Relaxed structures from a DFT study of interstitial H at the As core of the 90° Shockley partial in AlAs (F-43m)

They can include metastable forms and reference structures, such as a clean host or a free molecule. Learned potentials proposed many of the starting structures, and made any amorphous part.

The defect in the dipole's cell (Al288As288H, charge +1), relaxed in r2SCAN:
577
Lattice="19.6482 -19.728 0.0167 22.0094 19.728 -0.0284 0 0 16.0645" pbc="T T T"
Al 22.736 -16.023 0.012
Al 18.015 -12.729 0.009
As 10.991 -10.263 0.019
As 17.981 -10.267 0.006
Al 20.306 -9.449 0.005
As 20.342 -6.987 0.005
As 27.228 -7.005 0.003
Al 22.662 -6.162 0.002
Al 29.537 -6.227 0.025
Al 8.612 -6.119 0.016
As 29.605 -3.754 0.023
As 36.292 -3.817 0.008
As 8.52 -3.666 0.017
As 22.793 -3.697 0
Al 3.817 -2.86 0.01
Al 18.213 -2.87 0
Al 1.105 0.418 0.015
Al 7.931 0.403 0.037
As 35.507 2.821 0.039
As 21.191 2.875 -0.006
Al 23.512 3.719 -0.006
Al 37.832 3.714 -0.002
Al 16.684 3.754 -0.002
As 30.648 6.128 0.029
As 16.752 6.196 0.007
As 23.628 6.176 -0.003
Al 19.046 7 0.001
Al 25.948 7.004 0.01
Al 32.995 6.981 0.006
As 12.153 9.417 -0.009
As 19.066 9.451 0.008
As 25.996 9.462 -0.001
Al 14.455 10.207 0.03
Al 21.363 10.283 -0.003
Al 28.321 10.293 0.012
As 21.324 12.742 -0.005
As 28.299 12.753 -0.007
Al 16.725 13.463 0.005
Al 23.63 13.571 -0.011
As 23.514 16.029 -0.022
Al 18.895 16.819 -0.015
As 3.439 -0.414 0.071
As 14.432 12.655 0.078
Al 13.977 0.613 0.25
Al 30.566 3.663 0.186
Al 31.927 -3.065 0.259
As 32.492 -0.669 0.811
Al 11.651 0.604 1.359
As 34.802 -0.642 1.776
As 12.261 -3.574 1.857
As 28.852 -0.476 1.943
Al 24.367 0.428 1.936
As 10.967 2.929 1.92
As 16.99 -16.845 2.025
Al 19.304 -16.011 2.022
As 19.176 -13.556 2.015
As 26.064 -13.527 1.99
Al 14.488 -12.753 2.019
Al 21.49 -12.735 2.013
As 14.478 -10.274 2.012
As 21.453 -10.276 2.01
As 28.336 -10.281 1.998
Al 23.761 -9.45 2.011
Al 30.65 -9.534 2.011
Al 9.83 -9.391 2.032
Al 16.818 -9.444 2.016
As 30.643 -7.097 2.019
As 16.859 -6.976 2.02
As 23.79 -6.992 2.009
As 9.844 -6.902 2.02
Al 19.197 -6.159 2.014
Al 26.098 -6.19 2.008
Al 12.195 -6.056 1.951
As 5.032 -3.665 2.026
As 19.333 -3.697 2.018
As 26.197 -3.724 2.002
Al 35.164 -3.077 2.034
Al 21.671 -2.862 2.004
Al 28.502 -2.941 2.021
Al 14.705 -2.815 1.985
As 22.023 -0.41 1.985
Al 17.546 0.407 2.031
Al 39.333 0.43 1.98
As 4.226 2.87 1.999
As 17.765 2.868 2.006
As 24.687 2.879 1.988
Al 34.21 3.6 2.034
Al 20.064 3.705 2.007
Al 27.042 3.692 2.006
Al 6.491 3.754 1.962
Al 13.232 3.791 1.97
As 34.153 6.089 2.002
As 13.293 6.227 2.005
As 20.175 6.163 2.009
As 27.137 6.158 2.004
Al 8.714 7.006 1.957
Al 15.6 6.982 2.015
Al 22.478 7.003 2.008
Al 29.477 6.977 2.049
As 15.611 9.426 2.035
As 22.519 9.464 2.007
As 29.514 9.457 2.016
Al 17.906 10.244 2.018
Al 24.833 10.298 2.007
As 17.871 12.698 2.024
As 24.81 12.76 2
Al 20.158 13.543 2.005
Al 27.13 13.601 2.003
As 20.044 16.002 1.995
Al 22.331 16.849 1.986
As 21.996 19.303 1.989
Al 32.939 -6.337 2.135
Al 7.359 -2.788 2.058
As 15.273 -0.422 2.063
Al 4.647 0.425 2.054
As 7.025 -0.341 2.178
As 31.77 2.78 2.171
As 32.906 -3.902 2.29
Al 31.075 0.407 2.494
As 11.796 -0.388 3.674
Al 11.205 -2.758 3.927
As 38.122 -0.428 3.926
Al 27.699 0.415 3.898
Al 35.75 0.411 3.904
Al 9.865 3.781 3.949
As 20.447 -16.851 4.028
Al 22.75 -16.023 4.029
As 15.68 -13.564 4.022
As 22.631 -13.567 4.021
Al 18.011 -12.736 4.021
Al 24.93 -12.744 4.014
As 10.993 -10.269 4.031
As 17.982 -10.276 4.019
As 24.885 -10.292 4.016
Al 20.306 -9.455 4.018
Al 27.189 -9.5 4.009
Al 13.32 -9.394 4.012
As 27.186 -7.058 4.016
As 20.345 -6.994 4.017
As 13.34 -6.907 3.991
Al 29.501 -6.348 4.026
Al 22.66 -6.164 4.015
Al 15.701 -6.12 4.025
Al 8.686 -6 4.031
As 29.494 -3.924 4.012
As 15.805 -3.655 4.035
As 22.788 -3.704 4.01
As 8.716 -3.487 4.037
Al 3.796 -2.868 4.024
Al 18.187 -2.852 4.022
Al 25.103 -2.882 4.006
As 3.446 -0.418 4.018
As 25.402 -0.423 3.975
Al 1.13 0.424 4.002
Al 14.092 0.39 4.037
Al 20.918 0.421 4.026
As 28.209 2.842 4.025
As 14.321 2.862 3.963
As 21.206 2.875 4.009
As 35.457 2.855 4.015
As 7.563 3.013 3.997
Al 16.617 3.684 4.004
Al 23.527 3.715 4
Al 37.803 3.705 3.991
As 16.718 6.143 4.021
As 9.856 6.227 3.96
As 23.645 6.178 4.007
Al 12.153 7.009 4.009
Al 19.019 6.969 4.015
Al 25.969 7.012 4.009
Al 32.99 6.973 4.015
As 12.148 9.447 4.019
As 19.053 9.425 4.021
As 26.021 9.481 4.008
Al 21.35 10.269 4.014
Al 28.349 10.332 4.015
As 21.316 12.729 4.012
As 28.361 12.815 4.004
Al 16.725 13.484 4.042
Al 23.62 13.562 4.005
As 23.501 16.019 3.996
Al 18.888 16.844 3.993
As 36.294 -3.786 4.065
As 18.58 -0.411 4.079
As 30.647 6.116 4.073
Al 14.464 10.193 4.053
As 14.452 12.629 4.103
Al 30.612 3.637 4.154
Al 31.705 -3.058 4.278
Al 8.047 0.614 4.27
As 31.188 -0.633 4.812
Al 10.368 0.602 5.382
As 28.874 -0.621 5.779
As 34.808 -0.485 5.939
Al 39.307 0.42 5.942
As 10.978 2.935 5.936
As 16.958 -16.853 6.028
Al 19.284 -16.023 6.032
As 19.167 -13.564 6.031
As 26.063 -13.525 6.037
Al 14.519 -12.714 6.028
Al 21.484 -12.744 6.03
As 21.445 -10.285 6.029
As 28.338 -10.279 6.019
As 14.494 -10.247 6.016
Al 23.752 -9.461 6.022
Al 30.647 -9.51 6.045
Al 9.829 -9.391 6.035
Al 16.832 -9.435 6.025
As 16.871 -6.976 6.02
As 23.775 -7.006 6.025
As 9.843 -6.904 6.035
Al 19.207 -6.16 6.024
Al 26.084 -6.22 6.025
Al 12.193 -6.055 6.02
As 26.158 -3.765 6.022
As 5.01 -3.694 6.022
As 19.342 -3.702 6.019
As 12.252 -3.571 6.021
Al 28.464 -3.045 6.007
Al 35.129 -2.954 6.047
Al 21.678 -2.867 6.02
Al 7.325 -2.804 6.028
As 22.04 -0.419 6.025
Al 24.352 0.44 6.001
As 4.219 2.876 6.026
As 17.738 2.863 6.017
As 24.672 2.89 6.013
Al 13.265 3.722 5.981
Al 20.049 3.693 6.01
Al 27.017 3.713 6.003
Al 6.492 3.754 6.031
As 13.288 6.175 6.002
As 20.168 6.155 6.02
As 27.128 6.175 6.02
As 34.198 6.167 6.019
Al 8.717 7.002 5.98
Al 15.59 6.963 6.032
Al 22.475 6.994 6.012
Al 29.465 7 6.05
As 22.515 9.454 6.018
As 29.509 9.474 6.028
Al 17.907 10.23 6.031
Al 24.829 10.286 6.013
As 17.88 12.681 6.036
As 24.8 12.745 6.01
Al 20.16 13.55 6.019
Al 27.118 13.582 6.004
As 20.043 16.014 6.004
Al 22.331 16.858 6.002
As 22.007 19.316 5.976
As 30.642 -7.068 6.056
Al 32.943 -6.308 6.118
Al 14.666 -2.793 6.061
As 6.751 -0.408 6.103
Al 4.479 0.415 6.063
Al 17.376 0.416 6.071
Al 34.279 3.706 6.051
As 15.609 9.411 6.058
As 32.911 -3.863 6.209
As 14.992 -0.348 6.185
As 31.947 2.833 6.16
Al 32.596 0.451 6.493
As 10.223 -0.404 7.68
Al 10.84 -2.782 7.935
Al 27.935 0.419 7.907
Al 35.967 0.396 7.896
As 20.435 -16.853 8.041
Al 22.737 -16.022 8.044
As 15.684 -13.554 8.038
As 22.633 -13.561 8.039
Al 18.014 -12.729 8.041
Al 24.924 -12.702 8.031
As 10.99 -10.256 8.048
As 17.98 -10.268 8.038
As 24.898 -10.251 8.032
Al 27.209 -9.461 8.026
Al 13.33 -9.419 8.028
Al 20.306 -9.449 8.037
As 20.342 -6.987 8.037
As 27.23 -7.003 8.035
As 13.37 -6.95 8.006
Al 22.662 -6.162 8.034
Al 8.613 -6.116 8.046
Al 15.722 -6.144 8.03
As 36.281 -3.802 8.033
As 8.52 -3.664 8.049
As 15.854 -3.69 8.026
As 22.794 -3.697 8.032
Al 3.818 -2.859 8.041
Al 18.213 -2.87 8.031
Al 25.115 -2.869 8.023
As 18.582 -0.428 8.024
As 25.559 -0.419 7.95
As 38.267 -0.436 7.979
Al 1.105 0.418 8.047
Al 20.896 0.422 8.01
As 35.472 2.834 8.042
As 7.628 2.878 8.011
As 21.183 2.875 8.021
As 28.229 2.864 7.99
As 14.402 3.012 8.015
Al 23.5 3.721 8.007
Al 37.805 3.713 8.019
Al 9.884 3.764 7.952
Al 16.684 3.754 8.03
As 9.853 6.209 7.983
As 16.753 6.195 8.041
As 23.627 6.177 8.025
Al 12.159 6.977 8.012
Al 19.046 6.999 8.032
Al 25.949 7.005 8.02
Al 32.988 6.99 8.02
As 12.154 9.419 8.024
As 19.068 9.449 8.04
As 25.995 9.464 8.026
Al 21.364 10.283 8.028
Al 28.316 10.303 8.026
As 21.326 12.742 8.026
As 28.298 12.761 8.021
Al 16.721 13.474 8.035
Al 23.631 13.572 8.02
As 23.516 16.029 8.01
Al 18.888 16.826 8.015
Al 29.539 -6.223 8.057
As 29.606 -3.75 8.052
As 3.439 -0.414 8.104
Al 7.932 0.404 8.07
Al 30.616 3.648 8.08
As 30.647 6.129 8.057
Al 14.455 10.21 8.064
As 14.43 12.66 8.114
Al 31.921 -3.024 8.274
Al 13.977 0.613 8.282
As 32.483 -0.607 8.788
Al 11.652 0.605 9.392
As 34.785 -0.623 9.791
As 12.262 -3.573 9.889
As 16.982 -16.844 10.043
Al 19.299 -16.012 10.05
As 19.176 -13.556 10.047
As 26.065 -13.525 10.023
Al 14.496 -12.747 10.047
Al 21.49 -12.735 10.045
As 14.479 -10.271 10.043
As 21.453 -10.276 10.043
As 28.337 -10.278 10.03
Al 23.761 -9.45 10.043
Al 30.652 -9.529 10.044
Al 16.82 -9.442 10.047
As 23.79 -6.992 10.041
Al 19.198 -6.159 10.046
Al 26.099 -6.19 10.039
Al 12.197 -6.053 9.982
As 19.332 -3.697 10.05
As 26.197 -3.723 10.034
Al 21.67 -2.863 10.035
Al 14.705 -2.815 10.017
As 28.854 -0.478 9.967
As 22.019 -0.411 10.016
Al 24.363 0.424 9.958
Al 39.327 0.431 10.003
As 4.227 2.871 10.031
As 10.968 2.93 9.953
As 17.765 2.867 10.039
As 24.656 2.879 10.009
Al 34.218 3.62 10.046
Al 20.063 3.705 10.038
Al 26.992 3.703 9.98
Al 6.491 3.755 9.995
Al 13.233 3.791 10.002
As 34.157 6.101 10.019
As 13.294 6.228 10.038
As 20.175 6.163 10.04
As 27.127 6.168 10.026
Al 8.715 7.008 9.989
Al 15.601 6.982 10.048
Al 22.478 7.004 10.035
Al 29.456 7.021 10.033
As 22.52 9.464 10.038
As 29.508 9.487 10.039
Al 17.907 10.245 10.048
Al 24.833 10.299 10.034
As 24.81 12.76 10.031
Al 20.159 13.544 10.036
Al 27.13 13.602 10.034
As 20.042 16.004 10.022
Al 22.329 16.85 10.016
As 21.992 19.304 10.018
Al 9.833 -9.384 10.059
As 30.643 -7.09 10.052
As 16.859 -6.975 10.052
As 9.844 -6.898 10.053
As 5.033 -3.665 10.058
Al 35.155 -3.059 10.058
Al 28.503 -2.945 10.051
Al 7.36 -2.788 10.091
As 15.273 -0.422 10.095
Al 4.647 0.425 10.087
Al 17.546 0.407 10.063
As 31.762 2.78 10.143
As 15.612 9.427 10.067
As 17.871 12.699 10.05
Al 32.934 -6.314 10.162
As 7.025 -0.341 10.211
As 32.893 -3.872 10.309
Al 31.073 0.405 10.514
As 11.796 -0.388 11.707
Al 30.333 3.838 11.77
Al 27.693 0.386 11.916
Al 35.751 0.398 11.922
Al 24.931 -12.743 12.047
As 24.887 -10.29 12.048
Al 27.19 -9.497 12.042
Al 13.324 -9.391 12.044
As 27.189 -7.053 12.049
As 20.345 -6.994 12.049
As 13.34 -6.906 12.024
Al 22.661 -6.165 12.047
As 29.499 -3.913 12.047
As 22.787 -3.704 12.042
Al 25.102 -2.885 12.038
Al 11.205 -2.758 11.96
As 3.445 -0.419 12.049
As 25.393 -0.422 12.005
As 38.124 -0.429 11.954
Al 1.128 0.424 12.031
As 28.108 2.847 12.036
As 35.463 2.847 12.024
As 14.323 2.862 11.996
As 21.203 2.875 12.043
As 7.564 3.013 12.029
Al 16.619 3.684 12.038
Al 23.522 3.718 12.033
Al 37.816 3.704 12.016
Al 9.865 3.781 11.982
As 9.857 6.228 11.992
As 23.641 6.18 12.039
Al 12.154 7.01 12.041
Al 19.02 6.969 12.047
Al 25.96 7.019 12.034
Al 33.021 6.981 12.032
As 26.018 9.485 12.04
Al 21.352 10.269 12.046
As 21.316 12.728 12.043
As 28.36 12.818 12.038
Al 23.621 13.561 12.037
As 23.5 16.018 12.026
Al 18.888 16.842 12.021
As 20.445 -16.851 12.056
Al 22.749 -16.023 12.059
As 15.681 -13.564 12.052
As 22.631 -13.567 12.053
Al 18.014 -12.736 12.053
As 10.993 -10.265 12.063
As 17.982 -10.276 12.051
Al 20.307 -9.455 12.05
Al 29.503 -6.341 12.06
Al 15.702 -6.119 12.058
Al 8.686 -6 12.065
As 36.294 -3.788 12.082
As 15.805 -3.654 12.067
As 8.717 -3.487 12.07
Al 3.796 -2.869 12.057
Al 18.187 -2.852 12.054
As 18.58 -0.411 12.111
Al 14.092 0.39 12.07
Al 20.917 0.421 12.058
As 16.72 6.143 12.053
As 30.632 6.209 12.093
As 12.148 9.449 12.051
As 19.054 9.425 12.051
Al 14.462 10.2 12.082
Al 28.345 10.337 12.05
As 14.449 12.638 12.128
Al 16.726 13.482 12.067
Al 31.71 -3.041 12.312
Al 8.047 0.614 12.303
As 31.192 -0.603 12.852
H 31.374 2.795 13.169
Al 10.368 0.602 13.414
As 28.875 -0.608 13.816
As 14.495 -10.245 14.049
Al 28.468 -3.039 14.042
As 34.863 -0.521 13.975
Al 24.351 0.439 14.037
Al 39.31 0.418 13.974
As 10.978 2.935 13.969
As 24.666 2.89 14.049
Al 13.265 3.722 14.013
Al 20.053 3.693 14.047
As 13.289 6.175 14.034
Al 8.716 7.002 14.012
Al 22.476 6.993 14.049
Al 24.829 10.284 14.05
As 24.8 12.744 14.044
Al 20.16 13.548 14.049
Al 27.119 13.579 14.041
As 20.043 16.012 14.033
Al 22.332 16.856 14.033
As 22.009 19.315 14.007
As 16.961 -16.855 14.059
Al 19.287 -16.024 14.063
As 19.167 -13.565 14.064
As 26.063 -13.525 14.069
Al 14.527 -12.71 14.06
Al 21.484 -12.744 14.062
As 21.445 -10.284 14.061
As 28.338 -10.278 14.051
Al 23.753 -9.46 14.054
Al 30.647 -9.51 14.077
Al 9.831 -9.394 14.074
Al 16.834 -9.435 14.058
As 30.642 -7.068 14.088
As 16.871 -6.975 14.052
As 23.776 -7.004 14.057
As 9.843 -6.906 14.069
Al 32.943 -6.308 14.147
Al 19.207 -6.159 14.056
Al 26.085 -6.217 14.058
Al 12.193 -6.056 14.053
As 26.161 -3.761 14.056
As 5.009 -3.696 14.056
As 19.342 -3.702 14.052
As 12.252 -3.571 14.054
Al 35.15 -2.985 14.082
Al 21.678 -2.867 14.053
Al 7.324 -2.805 14.061
Al 14.666 -2.793 14.094
As 6.75 -0.408 14.135
As 22.039 -0.418 14.058
Al 4.478 0.415 14.095
Al 17.377 0.416 14.104
As 4.217 2.876 14.057
As 17.741 2.864 14.051
Al 26.995 3.737 14.061
Al 34.41 3.722 14.088
Al 6.491 3.754 14.062
As 20.169 6.155 14.054
As 27.111 6.188 14.056
As 34.2 6.169 14.052
Al 15.59 6.965 14.063
Al 29.438 7.01 14.111
As 15.608 9.413 14.086
As 22.515 9.454 14.052
As 29.507 9.478 14.065
Al 17.907 10.229 14.061
As 17.88 12.68 14.064
As 32.915 -3.861 14.24
As 14.993 -0.348 14.217
As 32.146 2.735 14.516
Al 32.657 0.3 14.594
As 10.222 -0.405 15.712
Al 35.986 0.378 15.945
As 13.369 -6.952 16.039
Al 10.84 -2.783 15.968
As 25.556 -0.419 15.986
As 38.284 -0.442 16.017
Al 20.898 0.423 16.045
Al 27.929 0.412 15.954
As 7.627 2.877 16.043
As 28.218 2.859 16.028
As 14.402 3.012 16.047
Al 9.882 3.764 15.983
As 9.853 6.208 16.015
Al 12.159 6.976 16.043
As 20.434 -16.854 16.075
As 15.683 -13.555 16.073
As 22.633 -13.561 16.071
Al 24.924 -12.702 16.063
As 24.897 -10.252 16.064
Al 27.208 -9.462 16.058
Al 13.33 -9.421 16.063
Al 15.721 -6.145 16.063
As 15.854 -3.691 16.059
Al 25.114 -2.87 16.058
As 18.583 -0.427 16.057
